Computed values

Q: What does HSE06 at r2SCAN's lattice give for a complex of silicon incorporated on the hafnium sublattice and strontium incorporated on the hafnium sublattice (SiHf–SrHf) in ordered Hf0.5Zr0.5O2 [Pc] (polar orthorhombic phase, Hf and Zr in alternate (001) planes, charge -2, C1 symmetry)?
A: The average Si–O bond length over 4 bonds to the defect Si is 1.670 Å.

Q: What does RPBE at r2SCAN's lattice give for Si on Ga's site next to Ti on Ga's site in β-Ga2O3 [C2/m] (charge +1, at a 4-fold site of Ga and a 6-fold site of Ga, Cs symmetry)?
A: The average Si–O bond length over 4 bonds to the defect Si is 1.656 Å.